Computed values

At the r2SCAN meta-GGA level, La2Pt4InSi3 [C222] shows a lattice constant a of 6.125 Å, a lattice constant b of 6.158 Å and a lattice constant c of 10.25 Å.